Compound & Symmetry & System & Theory & Result & experiment \\
\hline
Ca2CoAlO5 & Ima2 & - & r²SCAN+U & energy of formation -2.8 eV per atom & - \\
thorium monocarbide (ThC) & C2/m, No. 12 & - & r2SCAN & shear modulus 56 GPa; Young's modulus 147 GPa & - \\
rock-salt CsF & Fm-3m & - & r2SCAN & shear modulus 11 GPa; Young's modulus 28 GPa & shear modulus 9.61 GPa (NaCl structure, polycrystal, 298 K, Voigt-Reuss-Hill average of single-crystal constants, from single-crystal elastic constants), Young's modulus 25.41 GPa (NaCl structure, polycrystal, 298 K, Voigt-Reuss-Hill average of single-crystal constants, from single-crystal elastic constants) \\
Ag$_7$Ti & Fm$\bar{3}$m, No. 225 & double counting: fixed, bands: r2scan, kelvin: 600 & r²SCAN+DMFT at 600 K with a fixed double counting & magnetic ions' share of the states at the poorer edge of the gap by DMFT, taken as 0 if there is no gap or a wide band sets it 0.00 % & - \\
Al$_{10}$Ga$_4$O$_{17}$ & R$\bar{3}$m, No. 166 & - & r2SCAN & net moment 0.0 μB per atom & - \\
MnAg$_2$BaO$_6$ & P1, No. 1 & - & r2SCAN & energy of formation -1.4 eV per atom & - \\
K$_6$MnGa$_3$O$_{12}$H$_4$F$_2$ & P1, No. 1 & - & r2SCAN & net moment 0.0 μB per atom & - \\
IrBaO$_5$ & P$\bar{1}$, No. 2 & - & r²SCAN+rVV10 & net moment 0.0 μB per atom & - \\